DFT results

## Sn2HfGeSi2N8 (Cm)
PBEsol results
cell length a: 10.31 Å
unit-cell edge length b: 6.076 Å
c: 6.004 Å
theoretical density: 7.051 g/cc
average nearest-neighbor distance: 1.905 Å
conventional-cell β: 124.7 °

## ordered AlP<sub>0.5</sub>Sb<sub>0.5</sub> (P3m1), under an applied pressure of 3 GPa
PBE results
volume: 24.2 Å^3/atom

## Co<sub>4</sub>HfZrSi<sub>4</sub> (Cmmm)
PET-OMat-S (machine-learned potential) results
volume: 13.5 Å^3/atom

## Ba<sub>2</sub>SnTiO<sub>6</sub> (P4/mmm), +1% (110) biaxial strain
PBE results
elastic strain energy: 2.449 meV per atom
avg. in-plane stress (+ = tension): 3.007 GPa

## InGaAsSb (Pmm2), -0.75% uniaxial strain along [010]
BLYP results
volume: 31.9 Å^3/atom

## ordered In<sub>0.5</sub>Ga<sub>0.5</sub>O (P6<sub>3</sub>/mmc)
LDA results
remark: doubtful: it includes the strain energy of another functional's geometry
energy per atom referenced to the R3m structure: -247.6 meV per atom

## orthorhombic Ca2Si (Pnma)
WC results
volume: 26.8 Å^3/atom

## MoSSe (P-6m2), (0001) plane strained biaxially by +2%, remaining dimensions unchanged
PBE0 results
calculated lowest direct band-gap energy E<sub>dir</sub>: 1.698 eV

## ordered Cd<sub>0.5</sub>Zn<sub>0.5</sub>Te (Cm), +1.5% (001) biaxial strain
optB88-vdW results
calculated lowest direct band-gap energy E<sub>dir</sub>: 0.817 eV

## CsCl-type cobalt aluminide
PBE results
density of states within about 0.2 eV of the Fermi energy: 0.429 states/eV per atom
average v<sub>F</sub>: 2.793 10⁵ m/s

## VMoAs<sub>2</sub> (P3m1)
LDA results
density of states within about 0.2 eV of the Fermi energy: 0.614 states/eV per atom

## In<sub>2</sub>GeHfO<sub>7</sub> (Cm), -3% (001) biaxial strain
PBEsol results
electron band mass: 0.37 m_0

## BAs (Fm-3m)
PBEsol results
theoretical density: 5.948 g/cc
average nearest-neighbor distance: 2.287 Å
cell length a: 4.575 Å
average of the 6 shortest interatomic distances from the B site: 2.287 Å
experimental value: BAs (zincblende, F-43m): density = 5.22 g/cm³ (300 K)

## 6H-zinc selenide (P6<sub>3</sub>mc)
r²SCAN results
electron band mass: 0.13 m_0
experimental value: ZnSe (phase not stated): electron mass = 0.16 m_e (4.2 K, photoluminescence)

## PtAuSn<sub>8</sub> (C222)
PBE results
volume: 25.6 Å^3/atom

## Ti (Fm-3m)
TPSS results
remark: doubtful: it includes the strain energy of another functional's geometry
energy with respect to the hexagonal close-packed structure: 57.88 meV per atom

## nickel antimonide (P6<sub>3</sub>/mmc), hexagonal wurtzite as starting point
PET-OMat-S (machine-learned potential) results
formation energy: 0.03 eV atom⁻¹
experimental value: NiSb (γ, P63/mmc): formation enthalpy = -66.2 kJ/mol

## ordered Na<sub>0.5</sub>Li<sub>0.5</sub>S (P6<sub>3</sub>/mmc)
SevenNet-l3i5 (machine-learned potential) results
remark: without LO-TO splitting
highest Γ-point phonon frequency: 373 cm⁻¹

## indium monosulfide, sheet, +1.5% in-plane biaxial strain
revPBE+D3(BJ) results
calculated energy gap: 1.71 eV

## ordered Ge<sub>0.125</sub>Si<sub>0.875</sub> (P-43m)
rSCAN results
calculated lowest direct band-gap energy E<sub>dir</sub>: 0.605 eV

## chalcopyrite cadmium silicon arsenide, +3% (001) biaxial strain
PET-OMat-S+D3(BJ) (machine-learned potential) results
volume: 24.2 Å^3/atom

## Fe3Co6InAl2 (Immm), -2.4% biaxial strain in the (001) plane
MACE-MPA-0 (machine-learned potential) results
volume: 11.8 Å^3/atom

## Li8SiGeO8 (Amm2)
r²SCAN results
calculated lowest direct band-gap energy E<sub>dir</sub>: 5.123 eV

## laitakarite (Bi4Se3) (R-3m), +1.6% biaxial strain in the (0001) plane, other dimensions held
PET-OMAD-S+D3(BJ) (machine-learned potential) results
elastic strain energy: 4.510 meV per atom
avg. in-plane stress (+ = tension): 1.579 GPa